gamma-copper(I) chloride
functional: HSE06+D3(BJ)
calculated lowest direct band-gap energy E_dir: 2.340 eV
experimental value: band gap 3.3 eV (approximate)

InGa2P3 (R3)
functional: PBE+D3(BJ)
directionally averaged hole effective mass (harmonic mean): 0.224 m_e